Calculated properties

At the r²SCAN+rVV10 level, w-Al0.83Sc0.17N:La with La at 16.7% of cation sites (stress-free, Al32Sc8La8N48 SQS supercell, one configuration, monodomain) (remark: this method missed its lab check) shows a piezoelectric constant d33 of 13.8 pm/V, a piezoelectric constant d31 of -5.8 pm/V, a piezoelectric constant d15 of -8.9 pm/V and a piezoelectric constant d33,f of a clamped film (along c) of 8.20 pm/V.
According to LDA, wurtzite AlN doped with Hf (12.5% of cation sites), charge-compensated by cation vacancies (4.17% of cation sites) (stress-free, Al40Hf6N48 SQS supercell, one configuration, monodomain) (remark: the same calculation in r2SCAN+rVV10 missed its lab check) has a piezoelectric constant d33 of 16.1 pm/V, a piezoelectric constant d31 of -5.4 pm/V, a piezoelectric constant d15 of -2.7 pm/V and a piezoelectric constant d33,f of a clamped film (along c) of 10.93 pm/V.
At the PBEsol level, wurtzite AlN co-doped with Zn (12.5% of cation sites) and Mo (4.17% of cation sites) (stress-free, Al40Zn6Mo2N48 SQS supercell, one configuration, monodomain) (remark: the same calculation in r2SCAN+rVV10 missed its lab check; the gap is narrow, which makes responses unsure) shows a piezoelectric constant d33 of 7.9 pm/V, a piezoelectric constant d31 of -3.1 pm/V, a piezoelectric constant d15 of -3.2 pm/V and a piezoelectric constant d33,f of a clamped film (along c) of 5.63 pm/V.
According to LDA, polar orthorhombic (Pca21) Hf0.25Zr0.75O2 with Y on 12.5% of the cation sites and compensating vacancies on 3.12% of the O sites (stress-free, one quasi-random Zr21Hf7Y4O62 cell, single domain, axis 1 the long one and 3 along the polarization as counted from fluorite) (remark: not checked against measurements; a more distorted form of the stress-free polar phase is lower) has a piezoelectric constant d33 of -2.6 pm/V, a piezoelectric constant d31 of 6.0 pm/V, a piezoelectric constant d32 of -3.8 pm/V, a piezoelectric constant d15 of 5.5 pm/V, a piezoelectric constant d24 of 17.3 pm/V and a piezoelectric constant d33,f of a clamped film (along c) of -2.02 pm/V.
According to HSE06, Gd,Ge-codoped polar orthorhombic (Pca2_1) Hf0.5Zr0.5O2 with Gd on 12.5% and Ge on 6.25% of the cation sites and compensating vacancies on 3.12% of the O sites (no applied stress, random alloy modelled by one Hf13Zr13Gd4Ge2O62 SQS, single-domain, axis convention: 1 the longest axis, 3 parallel to P on the fluorite-referenced branch) (remark: not checked against measurements) has a piezoelectric constant d33 of -0.9 pm/V, a piezoelectric constant d31 of -0.1 pm/V, a piezoelectric constant d32 of -1.4 pm/V, a piezoelectric constant d15 of 4.2 pm/V, a piezoelectric constant d24 of 15.9 pm/V and a piezoelectric constant d33,f of a clamped film (along c) of -1.48 pm/V.
According to HSE06, polar orthorhombic (Pca21) HfO2 with Sm on 6.25% of the cation sites and compensating vacancies on 1.56% of the O sites (stress-free, one quasi-random Hf30Sm2O63 cell, single domain, axis 1 the long one and 3 along the polarization as counted from fluorite) (remark: not checked against measurements) has a piezoelectric constant d33 of -1.8 pm/V, a piezoelectric constant d31 of -3.9 pm/V, a piezoelectric constant d32 of -1.7 pm/V, a piezoelectric constant d15 of -4.1 pm/V, a piezoelectric constant d24 of 5.4 pm/V and a piezoelectric constant d33,f of a clamped film (along c) of -3.41 pm/V.
According to r2SCAN, ZrO2 (polar orthorhombic, No. 29) doped with Y and Nb on 12.5% and 12.5% of the cation sites respectively (no applied stress, random alloy modelled by one Zr24Y4Nb4O64 SQS, single-domain, axis convention: 1 the longest axis, 3 parallel to P on the fluorite-referenced branch) (remark: not checked against measurements) has a piezoelectric constant d33 of -3.1 pm/V, a piezoelectric constant d31 of -9.2 pm/V, a piezoelectric constant d32 of -3.5 pm/V, a piezoelectric constant d15 of -6.0 pm/V, a piezoelectric constant d24 of 10.6 pm/V and a piezoelectric constant d33,f of a clamped film (along c) of -6.04 pm/V.
According to PBEsol, Si-alloyed polar Pca2₁ Hf0.5Zr0.5O2 with Si on 6.25% of cation sites (no applied stress, random alloy modelled by one Hf15Zr15Si2O64 SQS, single-domain, axis convention: 1 the longest axis, 3 parallel to P on the fluorite-referenced branch) (remark: not checked against measurements; uncertain, as one strain is very soft) has a piezoelectric constant d33 of -3.0 pm/V, a piezoelectric constant d31 of -6.0 pm/V, a piezoelectric constant d32 of -1.5 pm/V, a piezoelectric constant d15 of -14.6 pm/V and a piezoelectric constant d24 of 11.5 pm/V.
According to r2SCAN, wurtzite GaN co-doped with Ca (4.17% of cation sites) and Ti (4.17% of cation sites) (stress-free, Ga44Ca2Ti2N48 SQS supercell, one configuration, monodomain) (remark: the same calculation in r2SCAN+rVV10 missed its lab check) has a piezoelectric constant d33 of 3.2 pm/V, a piezoelectric constant d31 of -1.6 pm/V, a piezoelectric constant d15 of -3.1 pm/V and a piezoelectric constant d33,f of a clamped film (along c) of 2.33 pm/V.
According to PBEsol, Pca2₁ Hf0.5Zr0.5O2 with 6.25% Nb on cation sites and 3.12% N on anion sites (no applied stress, random alloy modelled by one Hf15Zr15Nb2O62N2 SQS, single-domain, axis convention: 1 the longest axis, 3 parallel to P on the fluorite-referenced branch) (remark: not checked against measurements) has a piezoelectric constant d33 of -1.8 pm/V, a piezoelectric constant d31 of -3.5 pm/V, a piezoelectric constant d32 of -2.7 pm/V, a piezoelectric constant d15 of -3.9 pm/V, a piezoelectric constant d24 of 9.6 pm/V and a piezoelectric constant d33,f of a clamped film (along c) of -3.75 pm/V.
At the r2SCAN level, 6.25 cat% Sr-doped polar orthorhombic ZrO2 (Pca21) with charge-compensating vacancies on 3.12% of the oxygen sites and dopants sequentially filling neighboring cation layers perpendicular to the c axis (zero stress, Zr30Sr2O62 supercell, single domain, axis 1 ∥ long axis, axis 3 ∥ P (fluorite reference)) (remark: not checked against measurements; functionals disagree widely) shows a piezoelectric constant d33 of -0.4 pm/V and a piezoelectric constant d33,f of a clamped film (along c) of -2.67 pm/V.
According to PBEsol, Si-doped polar orthorhombic (Pca2_1) ZrO2 with Si on 6.25% of the cation sites and uncompensated vacancies on 1.56% of the O sites (no applied stress, random alloy modelled by one Zr30Si2O63 SQS, single-domain, axis convention: 1 the longest axis, 3 parallel to P on the fluorite-referenced branch) (remark: not checked against measurements) has a piezoelectric constant d33 of -3.0 pm/V, a piezoelectric constant d31 of -2.7 pm/V, a piezoelectric constant d32 of -1.8 pm/V, a piezoelectric constant d15 of -3.9 pm/V, a piezoelectric constant d24 of 12.0 pm/V and a piezoelectric constant d33,f of a clamped film (along c) of -4.40 pm/V.